Rh (rhodium metal) (Fm-3m), under (111)[11-2] shear, all other stress components relaxed by r2SCAN → E_strain at shear strain γ = 1.4% 1.2 meV/atom, E_strain at shear strain γ = 3.5% 7.3 meV/atom, E_strain at shear strain γ = 7% 27.8 meV/atom, E_strain at shear strain γ = 10.5% 58.4 meV/atom, E_strain at shear strain γ = 12.2% 76.1 meV/atom, E_strain at shear strain γ = 14% 94.5 meV/atom
PtAl2 (platinum dialuminide) (Fm-3m), fluorite, sheared on the (001) plane in the [100] direction, all other stresses relaxed to zero by r2SCAN (remark: past the first instability in r2SCAN) → E_strain at shear strain γ = 9.6% 21.4 meV/atom, E_strain at shear strain γ = 10.5% 24.8 meV/atom, E_strain at shear strain γ = 14% 36.3 meV/atom
C (carbon) (Fd-3m), [110] compression with full transverse and shear relaxation by r2SCAN → energy increase ΔE over the unstrained state at 22.8% compressive strain 1791.6 meV/atom, energy increase ΔE over the unstrained state at 24% compressive strain 2002.2 meV/atom, energy increase ΔE over the unstrained state at 24.5% compressive strain 2091.0 meV/atom, energy increase ΔE over the unstrained state at 25% compressive strain 2175.0 meV/atom, energy increase ΔE over the unstrained state at 26% compressive strain 2310.5 meV/atom
AlN (aluminum nitride) (P6_3mc), periodically ordered alloy containing 1 Sc_Al per 2 Al lattice sites, wurtzite-type, uncharged AlScN2 cell with P3m1 symmetry, Sc ordered into full (0001) monolayers, shear plane (10-10), shear direction [-12-10], stress-free in all other components by r2SCAN → E_strain at shear strain γ = 17.5% 73.3 meV/atom, E_strain at shear strain γ = 19.2% 84.0 meV/atom, E_strain at shear strain γ = 21% 93.6 meV/atom
Si (silicon) (Fd-3m), periodically ordered alloy containing 1 Sb_Si per 16 Si lattice sites, neutral Si15Sb supercell, space group F-43m, uniaxial tension along [111], all other stress components relaxed by r2SCAN → elastic strain energy per atom under a tensile strain of 15% 186.9 meV/atom, elastic strain energy per atom under a tensile strain of 16.2% 211.6 meV/atom, elastic strain energy per atom under a tensile strain of 17.5% 238.3 meV/atom, elastic strain energy per atom under a tensile strain of 20% 289.1 meV/atom
Si3N4 (silicon nitride) (P6_3/m), β-Si3N4-type phase, compressive loading in the [10-10] direction, remaining stresses relaxed to zero by r2SCAN → energy increase ΔE over the unstrained state at 12% compressive strain 145.9 meV/atom, energy increase ΔE over the unstrained state at 13% compressive strain 167.8 meV/atom, energy increase ΔE over the unstrained state at 14% compressive strain 187.6 meV/atom
HfO2 (P21/c), baddeleyite structure, axes a < b < c, β = 100°, in tension along [101], other stresses relaxed by r2SCAN → elastic strain energy per atom under a tensile strain of 1% 0.9 meV/atom, elastic strain energy per atom under a tensile strain of 2.5% 5.4 meV/atom, elastic strain energy per atom under a tensile strain of 3.8% 11.5 meV/atom, elastic strain energy per atom under a tensile strain of 4.4% 15.1 meV/atom, elastic strain energy per atom under a tensile strain of 5% 19.1 meV/atom, elastic strain energy per atom under a tensile strain of 5.6% 22.9 meV/atom
GaN (gallium(III) nitride) (P6_3mc), periodically ordered alloy containing 1 Al_Ga per 8 Ga lattice sites, wurtzite, charge-neutral Ga7AlN8 supercell, space group P3m1, (10-10)[-12-10] shear, other stress components relaxed by r2SCAN → E_strain at shear strain γ = 1.4% 0.8 meV/atom, E_strain at shear strain γ = 3.5% 5.0 meV/atom, E_strain at shear strain γ = 7% 19.8 meV/atom, E_strain at shear strain γ = 10.5% 44.0 meV/atom, E_strain at shear strain γ = 14% 76.6 meV/atom, E_strain at shear strain γ = 17.5% 116.4 meV/atom
Mo (molybdenum) (Im-3m), under (110)[001] shear, all other stress components relaxed by r2SCAN → E_strain at shear strain γ = 1.4% 1.0 meV/atom, E_strain at shear strain γ = 3.5% 6.1 meV/atom, E_strain at shear strain γ = 7% 24.8 meV/atom, E_strain at shear strain γ = 10.5% 55.4 meV/atom, E_strain at shear strain γ = 14% 96.8 meV/atom, E_strain at shear strain γ = 17.5% 147.7 meV/atom
GaAs (gallium(III) arsenide) (F-43m), periodically ordered alloy containing 1 C_As per 8 As lattice sites, neutral Ga8As7C supercell, space group F-43m, uniaxial tension along [111], all other stress components relaxed by r2SCAN → elastic strain energy per atom under a tensile strain of 13.1% 120.4 meV/atom, elastic strain energy per atom under a tensile strain of 13.8% 129.8 meV/atom, elastic strain energy per atom under a tensile strain of 14.4% 139.1 meV/atom, elastic strain energy per atom under a tensile strain of 15% 148.5 meV/atom
SiO2 (silicon dioxide) (P3_121), α-quartz phase, sheared on the (10-11) plane in the [-12-10] direction, remaining stresses relaxed to zero by r2SCAN (remark: the indices depend on the axes' setting, which may be turned 180° about c from the usual one) → E_strain at shear strain γ = 1.4% 0.4 meV/atom, E_strain at shear strain γ = 3.5% 2.8 meV/atom, E_strain at shear strain γ = 7% 11.1 meV/atom, E_strain at shear strain γ = 10.5% 24.9 meV/atom, E_strain at shear strain γ = 14% 44.1 meV/atom, E_strain at shear strain γ = 17.5% 68.8 meV/atom
Ir (iridium) (Fm-3m), uniaxial strain ⊥ (110), zero transverse strain by r2SCAN → elastic strain energy per atom under a tensile strain of 1.2% 4.5 meV/atom, elastic strain energy per atom under a tensile strain of 3% 26.0 meV/atom, elastic strain energy per atom under a tensile strain of 6% 93.1 meV/atom, elastic strain energy per atom under a tensile strain of 9% 188.4 meV/atom